Crystal, Space group, Functional, Result
La6Ag2Au, P-3m1, r2SCAN meta-GGA, N(E_F) including spin-orbit coupling 0.96 per eV per atom
CaRuAs2, P4/nmm, r2SCAN meta-GGA, DOS(E_F) 0.37 per eV per atom
CsCdPuCl6, Imma, r2SCAN+U, electric field gradient (EFG) V_zz at cesium nuclei -3.69 ×10²¹ V/m²; electric field gradient asymmetry η at the cesium nucleus 0.69; magnitude of C_Q(Cs) 0.306 MHz; position of the highest-frequency peak in the cesium NQR spectrum 0.062 MHz; electric field gradient (EFG) V_zz at cadmium nuclei -7.27 ×10²¹ V/m²; electric field gradient asymmetry η at the cadmium nucleus 0.06
Na2TlMoF6, P21/c, HSE06 hybrid DFT, theoretical lowest direct bandgap 3.30 eV
Ag3(O2)F2, C2/m, r2SCAN meta-GGA, average Bader volume of Ag 16.6 Å^3; average Bader volume of O 10.8 Å^3; average Bader volume of F 11.7 Å^3
AuSiTe, C2/m, r2SCAN+rVV10, elastic constant C46 5.5 GPa
Ra2SrSc2O6, I4/mmm, HSE06 hybrid DFT, theoretical E_g 4.03 eV
CuIn2F8, C2/m, r2SCAN+U, cell volume per atom 12.6 Å³/atom
YRh2Bi, P4/mmm, r2SCAN meta-GGA, log-log slope of magnetic moment versus volume 4.62; bulk modulus 126 GPa
C7H11NNiO8, P-1, r2SCAN+U+rVV10, first-neighbor distance r(N–Ni) 2.05 Å
TlRh(CO3)2, R-3, HSE06 hybrid DFT, theoretical lowest direct bandgap 3.60 eV; theoretical band gap with SOC 3.58 eV; theoretical minimum direct band gap with spin-orbit coupling 3.61 eV
potassium acid fluoride (KHF2), R-3m, r2SCAN meta-GGA, CBM effective mass 0.66 m0
rubidium bisulfide (RbSH), R3m, r2SCAN+rVV10, effective hole mass parallel to the ab plane 2.0 m0; hole effective mass along the c axis 1.8 m0
TaNbO2N2, C2/m, r2SCAN meta-GGA, electric field gradient (EFG) V_zz at tantalum nuclei -8.90 ×10²¹ V/m²; electric field gradient asymmetry η at the tantalum nucleus 0.68; magnitude of C_Q(Ta) 682 MHz; position of the highest-frequency peak in the tantalum NQR spectrum 139 MHz; electric field gradient (EFG) V_zz at niobium nuclei 6.40 ×10²¹ V/m²; electric field gradient asymmetry η at the niobium nucleus 0.26
Ti3VMo4, Immm, r2SCAN meta-GGA, "bare plasma frequency ω_pl 5.82 eV; root-mean-square Fermi velocity 4.09 ×10⁵ m/s; figure of merit ρ_0λ 6.73 ×10⁻¹⁶ Ω m²; minimum plasma frequency 5.37 eV; ω_p,max 6.17 eV; ρλ along the most favorable axis 6.08 ×10⁻¹⁶ Ω m²"
Tl2Cu2SnS4, Ibam, r2SCAN meta-GGA, CBM effective mass 0.38 m0